DFT results

Formula & Case & Functional & Remark & Effective coordination number in cation layer 1 (counted from the surface, mean of both faces) & Effective coordination number in cation layer 2 (counted from the surface, mean of both faces) & Effective coordination number in cation layer 3 (counted from the surface, mean of both faces) & Effective coordination number in cation layer 4 (counted from the surface, mean of both faces) \\
\hline
a free-standing (112) film of 8 cation layers cut from tetragonal (P42/nmc) HfO2 & indexed on a 3.6 × 3.6 × 5.2 Å cell, at +3% biaxial strain, bare & r2SCAN+rVV10 & not checked against measurements; the film left that phase as it relaxed, and what it became depends on the search & 3.9 & 5.8 & 5.8 & 5.9 \\
slab model of the orthorhombic Pbcn ZrO$_{2}$ (001) surface (free-standing, 8 cation layers) & hkl relative to a 5.0 Å × 5.6 Å × 5.2 Å cell, unpassivated & r2SCAN+rVV10 & not checked against measurements; the Pbcn crystal isn't quite a minimum; the film left that phase as it relaxed, and what it became depends on the search & 4.9 & 6.4 & 6.4 & 6.4 \\